Calculated properties

NaVTeO6 in P-31c, No. 163 by r²SCAN => energy above hull 39 meV/atom, cohesive energy 4.56 eV/atom, density 4.34 g/cm³, formation energy with spin-orbit coupling -1.767 eV/atom
Y4AgIn3 in P4/mmm, No. 123 by r²SCAN => absorption of a small sphere in water (400 to 700 nm) 17 μm²/μm³, absorption of a small sphere in water (700 to 1350 nm) 4.7 μm²/μm³
Ba4PdP2 in I-42d, No. 122 by r²SCAN+rVV10 => field gradient Vzz (Ba) -7.60 ×10²¹ V/m², field gradient's asymmetry (Ba) 0.35, quadrupole coupling size (Ba) 43.4 MHz, highest NQR line (Ba) 22.1 MHz, field gradient Vzz (P) -1.74 ×10²¹ V/m², field gradient's asymmetry (P) 0.51
Y2TaC2 in C2/c, No. 15 by r²SCAN => permittivity at 633 nm (ε1) 2.8, permittivity at 633 nm (ε2) 8.9
CsAlTiO4 in Imm2, No. 44 by r²SCAN => electron effective mass 26.00 m_e
KCdAuS2 in P2/c, No. 13 by r²SCAN+rVV10 => energy above hull 6 meV/atom, cohesive energy 3.26 eV/atom, density 5.42 g/cm³, formation energy with spin-orbit coupling -0.813 eV/atom
NaThO(AsO4) in C2/c by r²SCAN => quadrupole coupling size (Th) 3137 MHz, highest NQR line (Th) 928 MHz, field gradient Vzz (As) -1.56 ×10²¹ V/m², field gradient's asymmetry (As) 0.66, quadrupole coupling size (As) 11.7 MHz, highest NQR line (As) 6.28 MHz
Ba2PdPt4Ge3 in P-4m2, No. 115 by r²SCAN => absorption of a small sphere in water (400 to 700 nm) 24 μm²/μm³, absorption of a small sphere in water (700 to 1350 nm) 7.0 μm²/μm³